crystal & symmetry & theory & result \\
\hline
AsSSn$_{2}$ & #166 & r2SCAN & nearest-neighbour Sn–As distance 2.86 Å; nearest-neighbour Sn–S distance 2.90 Å \\
C8H14O10S2 & P21 & r2SCAN+rVV10 & nearest-neighbour H–O distance 0.98 Å; nearest-neighbour C–H distance 1.09 Å; nearest-neighbour C–O distance 1.20 Å; nearest-neighbour O–S distance 1.43 Å \\
AgPd$_{4}$Se & #11 & r2SCAN & nearest-neighbour Pd–Se distance 2.42 Å; nearest-neighbour Pd–Ag distance 2.78 Å \\
AlMn$_{3}$ & #139 & r2SCAN & nearest-neighbour Mn–Al distance 2.64 Å; d$_{NN}$(Mn–Mn) 2.64 Å \\
SeSn$_{3}$ & #25 & r2SCAN+rVV10 & nearest-neighbour Sn–Se distance 2.82 Å; d$_{NN}$(Sn–Sn) 2.99 Å \\
Fe$_{2}$GaMg$_{3}$ & #227 & r2SCAN & d$_{NN}$(Fe–Fe) 2.46 Å; nearest-neighbour Fe–Ga distance 2.50 Å; nearest-neighbour Mg–Fe distance 2.96 Å \\
F$_{5}$Mn$_{3}$O & #2 & r2SCAN+U & nearest-neighbour Mn–O distance 1.92 Å; nearest-neighbour Mn–F distance 2.00 Å \\
Li$_{5}$Se$_{5}$U & #12 & r2SCAN & nearest-neighbour Li–Se distance 2.55 Å; nearest-neighbour U–Se distance 2.72 Å \\
CGaSbSc$_{4}$ & #63 & r2SCAN & nearest-neighbour Sc–C distance 2.20 Å; nearest-neighbour Sc–Ga distance 2.93 Å; nearest-neighbour Sc–Sb distance 2.94 Å \\
Sr3Pr2UP6 & C2/m & r2SCAN+rVV10 & nearest-neighbour U–P distance 2.70 Å; nearest-neighbour Pr–P distance 2.95 Å; nearest-neighbour Sr–P distance 3.04 Å \\
AlGaPdRh & #99 & r2SCAN & nearest-neighbour Rh–Al distance 2.57 Å; nearest-neighbour Rh–Ga distance 2.61 Å; nearest-neighbour Pd–Al distance 2.65 Å \\
Ca$_{2}$La$_{3}$O$_{13}$Si$_{3}$ & #176 & r2SCAN & nearest-neighbour Si–O distance 1.62 Å; nearest-neighbour La–O distance 2.37 Å; nearest-neighbour Ca–O distance 2.43 Å \\